DFT results

clean α-Al2O3(0001) surface, N atom (in C8H24N4Ta; bonded to 2 C and Ta; one of 2 alike) of reacted Ta(NMe2)5 (split into C8H24N4Ta (on Al and O) and C2H6N (on Al)), adsorption density 0.73 nm⁻²; r²SCAN+rVV10 (remark: other products may be lower); bond distance R(N–C): 1.46 Å; bond distance R(N–Ta): 2.01 Å; z coordinate relative to the highest non-hydrogen atom of the slab without adsorbate: 4.3 Å
isolated slab with 6 metal-atom layers built from bulk P21/c Hf0.5Zr0.5O2 in the (-111) orientation, ordered in alternate Hf and Zr planes, 2×1 simulation cell, zero adsorbate coverage; r²SCAN+rVV10 (remark: not checked against measurements; the k-mesh can miss a band edge); bulk-referenced electron affinity (average of the two surfaces): 2.95 eV
Al_Ga with added H near the a-HfO2/a-InGaZnO4 interface, 6.4 Å into the a-InGaZnO4 from interface 1; HISS (remark: one site in one model; shallow levels aren't counted); stable charge state across the a-InGaZnO4 band gap: 1 e
B-doped wurtzite AlN with B on 4.17% of cation sites, (0001) film, -3% biaxial strain, one Al46B2N48 SQS, single-domain; r²SCAN+rVV10; frozen-ion piezoelectric stress coefficient e33: -0.58 C/m2; e33, ionic part: 1.51 C/m2; clamped-ion component C33 of the elastic tensor: 552 GPa
product complex for the gas-phase ligand-exchange reaction ZrCl4 + Zn(C2H5)2 → Zr(C2H5)Cl3 + Zn(C2H5)Cl, calculated as a singlet; ωB97M-V//ωB97X-D3(BJ) (remark: not checked against measurements); H − H(separated reactants) at 298 K: -60.8 kJ mol⁻¹
single silver adatom at a close-packed step of Mo(110); transition-state theory on RPBE with r²SCAN+rVV10's prefactor (remark: the same calculation in r2SCAN+rVV10 missed its lab check on barriers); single-path hop rate of a step-attached adatom along the step foot at 25 °C: 1.7e+09 s⁻¹; single-path hop rate of a step-attached adatom along the step foot at 100 °C: 6.3e+09 s⁻¹; single-path hop rate of a step-attached adatom along the step foot at 250 °C: 2.9e+10 s⁻¹
reaction Rh(cod)(Cp)* → Rh(cyclo[CCH2CH2CHCHCH2CH2CH])(Cp)* + H* on Rh(211), cod: 1,5-cyclooctadiene; RPBE//rev-vdW-DF2 (remark: this method puts whole depositions too far uphill); surface reaction energy ΔE, each adsorbate in its own cell: -1.81 eV
EtCOOH adsorbed on hydroxylated monoclinic HfO2(-111), with 2.3 terminal OH and 2.3 bridging OH per nm², 0.76 intact molecules per nm²; rev-vdW-DF2//r²SCAN+rVV10 (remark: not checked against measurements; at best metastable, as a reacted form is lower in r2SCAN+rVV10); adsorbate binding energy Eb (more negative = stronger binding): -1.47 eV
atomic O on the Ni-terminated δ-Ni2Si(100) surface, axes b < a < c, the most weakly bound atom of an adsorbed layer of 5.7 O atoms/nm² (3 per cell), with the others left on the surface, most stable site; rev-vdW-DF2 (remark: metastable, as a structure with a displaced host atom lies lower); O local vibrational mode (LVM) frequency, lowest of three, host frozen: 134 cm-1; O vibrational frequency (second highest of three modes, frozen lattice): 422 cm-1; vibrational wavenumber of O in the frozen host (highest of its three modes): 719 cm-1
a-InGaZnO4 (cooling rate 270 K/ps), Ga atom (neighbours O at 1.83, 1.84 and 1.89 Å; H at 1.65 Å; nearest metal Ga at 3.06 Å; 1.65 Å from the defect) at an O vacancy holding two H (charge 0; as two H on metals; the missing O was bonded to 1 In, 1 Ga and 2 Zn; nearest metals Ga at 1.9 Å, Zn at 2.1 Å, Zn at 3.1 Å, In at 3.3 Å and In at 3.4 Å); HSE06 on r²SCAN geometries (remark: such values missed their lab check; a learned potential made the glass; includes a lasting rearrangement of the glass); ⁷¹Ga QCC (C_Q): 25.8 MHz; EFG asymmetry parameter η: 0.48
polar orthorhombic (Pca21) ZrO2 with Y on 6.25% of the cation sites, Ti on 3.12% of the cation sites and compensating vacancies on 1.56% of the O sites, stress-free, one quasi-random Zr29Y2TiO63 cell, single domain, axis 1 the long one and 3 along the polarization as counted from fluorite; DFT (r2SCAN) (remark: not checked against measurements); elastic stiffness constant C44: 76 GPa; elastic stiffness constant C55: 66 GPa; elastic stiffness constant C66: 106 GPa
isolated Cu atom on suspended single-layer h-BN containing a V_B, strained 4% biaxially in tension, relaxed adsorption geometry; r²SCAN+rVV10 (remark: this method missed its lab check); distance from the sheet's mid-plane: 0.61 Å